DD-PBE0 on HSE06 geometries run on AlN, (Ga(Al)–S(N)) defect complex, Q = 0, S = 1/2, point group ~Cs finished: net unpaired spin on all aluminum atoms combined = 0.28 electrons, net unpaired spin on all gallium atoms combined = 0.29 electrons, net unpaired spin on all nitrogen atoms combined = 0.43 electrons, net unpaired spin on all sulfur atoms combined = 0.00 electrons
PBEsol on HSE06 geometries run on α-Al2O3 (R-3c), (La(Al)–H(i)) defect complex, q = 0, S = 1/2, approximately C1 symmetry (remark: this charge is never the stable one) finished: net unpaired spin on all aluminum atoms combined = 0.03 electrons, net unpaired spin on all hydrogen atoms combined = 0.61 electrons, net unpaired spin on all lanthanum atoms combined = 0.00 electrons, net unpaired spin on all oxygen atoms combined = 0.36 electrons